Simulation summary

NiCoB₂ (space group Amm2, #38) / PET-OMat-S (machine-learned potential) / softest optical mode frequency at q = 0 (negative if unstable): 225.8 cm-1
LaGa2 (space group P6/mmm) / DFT (PBEsol) / a-axis lattice constant: 4.296 Å / c-axis length: 4.368 Å / mass density: 6.622 g/cm^3 / mean NN distance: 2.755 Å / min. Ga–1NN distance: 2.480 Å / distance from gallium to the furthest atom in its first coordination sphere: 2.480 Å; vs measured: a = 4.32, c = 4.416 Å (AlB2 type)